First-principles data

(11-20)-oriented trigonal barium silicide surface, 4.0 Å film / PBEsol / calculated Eg: 0.00 eV [experimental value: bulk BaSi2 (orthorhombic, BaSi2 type, Pnma): band gap = 1.3 eV (300 K, indirect; one of two listed values)]
BiSb3Se3Te3 (No. 1), Pb-for-Sb substitution (Pb(Sb)) (next to 2 Se and 4 Te), 1 in 9 / PET-OMat-S+D3(BJ) (machine-learned potential) / substitution energy E_sub: -0.43 eV
ordered Hf0.75Zr0.25Se2, 2D form / rev-vdW-DF2 / EA: 5.26 eV
Ca3MnO4 (calcium manganese oxide) (No. 12), (010) surface, 6.6 Å film / PBEsol / surface formation energy: 1.26 J m-2
antifluorite K2PtCl6 (Fm-3m), neutral Cl vacancy, 36-atom cell / PBE / total spin moment ms of the cell: 1 μ_B / largest local magnetic moment (spin contribution): 0.525 μ_B
Pt-Ni compound PtNi3 (No. 65), Cu-for-Ni substitution (Cu(Ni)) (next to 8 Ni and 4 Pt), 4.17% Cu / PBEsol / length of lattice vector a: 5.099 Å / cell length b: 7.078 Å / cell length c: 2.612 Å / average distance from the dopant site to its 12 nearest neighbors: 2.567 Å / lattice volume change on a per-atom basis: 0.227 %
Al2PN (No. 115) / PBEsol / compression modulus: 125 GPa
SnPbZrTiO6 (R3m) / r2SCAN+rVV10 / C33: 206.7 GPa / C44: 31.45 GPa / highest phonon frequency at q = 0 for the cell used in the calculation: 809.7 1/cm / Voigt-Reuss-Hill Poisson ratio ν_VRH: 0.344 / longitudinal sound velocity vl (polycrystalline): 5.365 km/s / polycrystalline shear wave velocity: 2.616 km/s